{"compound": "tetragonal CoSb₂Ti₅", "space_group": "I4/mcm, no. 140", "method": "r2SCAN", "magnetic moment [μB per atom]": 0.34}
{"compound": "Ti3SnC2 MAX phase", "space_group": "P63/mmc", "system": "(10-10) surface", "method": "r2SCAN", "work function φ [eV]": 3.90}
{"compound": "tetragonal Ge₂Ni₄Zr (211)", "space_group": "P4₂/mnm, no. 136", "system": "non-spin-polarized", "method": "LDA", "work function φ [eV]": 4.83}
{"compound": "Rb6BaCa4Zr3O14", "space_group": "C2", "method": "an optimally tuned hybrid (PBE-based, with a spin-orbit correction)", "computed Eg^dir − Eg (optimally tuned hybrid) [eV]": 0.05}
{"compound": "orthorhombic Al₃Fe₂Mn", "space_group": "Pmmm, no. 47", "method": "r2SCAN", "computed band gap [eV]": 0.00}
{"compound": "trigonal Cu₆NiSn₂", "space_group": "P3m1, no. 156", "method": "r2SCAN", "rigidity modulus [GPa]": 34, "modulus of elasticity [GPa]": 96}
{"compound": "cubic Be₁₃Th", "space_group": "Fm3̄c, no. 226", "method": "r2SCAN", "magnetic moment [μB per atom]": 0.00}
{"compound": "triclinic F₄₈KV₁₅", "space_group": "P1̄, no. 2", "method": "r²SCAN+U", "remark": "the magnetic order is undecided", "magnetic moment [μB per atom]": 0.44}
{"compound": "hexagonal AlC₃Ta₄", "space_group": "P6₃/mmc, no. 194", "system": "neutral V_Al", "method": "r2SCAN", "change in net magnetic moment per vacancy [Bohr magnetons]": 0.00}
{"compound": "LiAlS2", "space_group": "P-4m2", "method": "r²SCAN+rVV10", "incompressibility [GPa]": 55}
{"compound": "BaSrC3", "space_group": "P-1", "method": "r²SCAN+rVV10", "magnetic moment [μB per atom]": 0.00}
{"compound": "monoclinic Ge₂SSe₃ (110)", "space_group": "C2, no. 5", "method": "band alignment in G0W0 (on r²SCAN's bands)", "remark": "from the mean of two faces 0.3 eV apart", "ionisation energy of the most stable surface (G₀W₀) [eV]": 7.10, "G0W0 electron affinity [eV]": 4.19}
{"compound": "hexagonal LiS₇SiY₃", "space_group": "P6₃, no. 173", "method": "r2SCAN", "V/N [Å³/atom]": 20.0}
{"compound": "Pb2V2O7", "space_group": "C2/m", "method": "HSE06", "computed minimum direct band gap [eV]": 3.46}
{"compound": "triclinic TaTe₂ (tantalum(IV) telluride)", "space_group": "P1̄, no. 2", "method": "r²SCAN+D4", "ΔHf [eV atom⁻¹]": -0.42}
{"compound": "AgCuReCl6", "space_group": "P21", "method": "HSE06", "computed band gap [eV]": 2.30}
{"compound": "trigonal Fe₂Si₃Y", "space_group": "P3̄m1, no. 164", "method": "r2SCAN", "incompressibility [GPa]": 132}
{"compound": "cubic MoV (211)", "space_group": "Pm3̄m, no. 221", "method": "PBEsol", "surface energy per unit area [J/m^2]": 3.25}
{"compound": "Cs7SbTe2", "space_group": "P21/m", "method": "r²SCAN+rVV10", "rigidity modulus [GPa]": 5, "modulus of elasticity [GPa]": 13}
{"compound": "triclinic GaNb₅O₁₂", "space_group": "P1̄, no. 2", "method": "r2SCAN", "rigidity modulus [GPa]": 96, "modulus of elasticity [GPa]": 253}
{"compound": "monoclinic CuMoO₄ (cupric molybdate)", "space_group": "C2/c, no. 15", "method": "r²SCAN+U", "highest magnetic moment on any atom [Bohr magnetons]": 0.65, "saturation magnetization [T]": 0.00, "lowest energy among non-FM spin configurations, referenced to FM [meV per magnetic atom]": -2}
{"compound": "Tl2WO6", "space_group": "P2/c", "method": "HSE06", "computed minimum direct band gap [eV]": 2.51, "ρ_calc [g/cc]": 9.63, "ΔE vs. competing phases [meV/atom]": 41}
{"compound": "Sr16LaZr7O32", "space_group": "P-1", "method": "r²SCAN0", "V/N [Å³/atom]": 15.6}
{"compound": "orthorhombic Be₃Ir₄V (201)", "space_group": "Pmmn, no. 59", "method": "r2SCAN", "surface energy per unit area [J/m^2]": 2.92}